Si(CH3)2* → SiCH3* + CH3* on the Al/Cu-terminated η2-CuAl(001) surface, indexed with b < c < a
functional: RPBE//rev-vdW-DF2
remark: not checked against measurements
energy of reaction with all species adsorbed separately: -0.38 eV